Calculated properties

DD-PBE0 on HSE06 geometries gives Sn on Si's site next to interstitial O in α-quartz SiO2 (P3221) (charge +2, spin 1, about C1 symmetry, nucleus: O with 2 Si at 1.61 to 1.62 Å, 2.59 Å from the atom with the most spin) an isotropic ¹⁷O hyperfine coupling a of -0.77 MHz, an axial ¹⁷O hyperfine coupling b (A∥ = a + 2b) of -0.96 MHz, a quadrupole coupling eQVzz/h of ¹⁷O of -5.57 MHz and a net spin on the atom (in its Voronoi cell) of 0.006 electrons. hybrid DFT (HSE06) predicts that a pair made of the O vacancy and the O vacancy in baddeleyite-type hafnium dioxide (charge -3, spin 1/2, on the O site with 4 Hf at a mean 2.20 Å and the O site with 4 Hf at a mean 2.20 Å, about Ci symmetry, nucleus: O with 3 Hf at 1.99 to 2.38 Å, 4.67 Å from the atom with the most spin, mean of 2 alike) has an isotropic ¹⁷O hyperfine coupling a of -4.38 MHz, an axial ¹⁷O hyperfine coupling b (A∥ = a + 2b) of -0.45 MHz, a quadrupole coupling eQVzz/h of ¹⁷O of -0.57 MHz, a field-gradient asymmetry η of 0.47, a net spin on the atom (in its Voronoi cell) of 0.003 electrons and a net p spin on the atom (in its PAW sphere) of 0.001 electrons.